Calculated properties

HSE06 run on Ga3BN4 [Cm, No. 8] finished: calculated smallest direct gap = 3.67 eV, calculated SOC-corrected band gap = 3.67 eV, ρ = 5.79 g/cm3, energy above the lowest-energy combination of other phases = 281 meV/atom
HSE06 run on ordered Cd0.5Zn0.5Te [I-42d, No. 122] finished: calculated smallest direct gap = 1.78 eV, ρ = 5.62 g/cm3, energy above the lowest-energy combination of other phases = 5 meV/atom
HSE06 run on hexagonal La2O2S [P-3m1] finished: calculated smallest direct gap = 4.45 eV
HSE06 run on cristobalite-like GeSe2 [I-42d] finished: calculated smallest direct gap = 2.71 eV, calculated SOC-corrected band gap = 2.30 eV [experiment: GeSe2 (P21/c): band gap 2.5 eV (crystalline); GeSe2 (amorphous): optical gap 2.25 eV]
HSE06 run on CaLaCrVO6 [Pc, No. 7] finished: calculated smallest direct gap = 2.81 eV
HSE06+D3 run on Rb2PO3F [Pnma, No. 62] finished: calculated smallest direct gap = 6.38 eV, ρ = 3.62 g/cm3, energy above the lowest-energy combination of other phases = -28 meV/atom
HSE06 run on cubic Na3SbSe4 [I-43m] finished: calculated smallest direct gap = 1.93 eV
HSE06 run on rhombohedral PrAlO3 (remark: 4f levels left out) finished: calculated smallest direct gap = 5.51 eV
HSE06 run on SnPN3 [P21, No. 4] finished: calculated smallest direct gap = 4.28 eV, ρ = 4.67 g/cm3, energy above the lowest-energy combination of other phases = 238 meV/atom
HSE06 run on Gd3BiO3 [C2/m] finished: calculated smallest direct gap = 0.96 eV
HSE06 run on HgZrS2 [R-3m, No. 166] finished: calculated smallest direct gap = 0.46 eV
HSE06 run on Na2Ca3I8 [C2/m, No. 12] finished: calculated smallest direct gap = 4.95 eV, ρ = 3.54 g/cm3, energy above the lowest-energy combination of other phases = 20 meV/atom